Computed values

* crystalline Os$_{3}$Zn/a-ZrO$_{2}$, interfacial oxygen 4.5 nm⁻²: DFT-r2SCAN (remark: a learned potential made the glass; this method failed its lab check) eWF 5.056 eV
* Ni3Os on amorphous ZrO2: DFT-r2SCAN (remark: a learned potential made the glass; this method failed a lab check: effective work function on HfO₂) eWF 4.393 eV